Computed values

1. initially bare Al(110), after adsorbing 17.8 F per nm², 0.90 nm² cell: r2SCAN+rVV10 (remark: a rebuilt layer, which a real surface needn't reach; from a provisional projection) mean ICOHP before the modification step for the back bonds to aluminum that remain intact, at a lifted surface aluminum atom bonded to 6 of the added fluorine atoms -2.69 eV, post-modification mean ICOHP of intact back-bonds to Al, for lifted surface Al bonded to 6 added F -0.73 eV
2. HCl-covered AlN(10-10) (4.3 HCl/nm², initially bare), 0.93 nm² supercell: r2SCAN+rVV10 (remark: from a provisional projection) initial-state average ICOHP of the back bonds to Al left unbroken, for surface N that gains 1 added H neighbors -6.81 eV, mean ICOHP per intact N–Al back bond in the modified surface, surface N carrying 1 added H -5.52 eV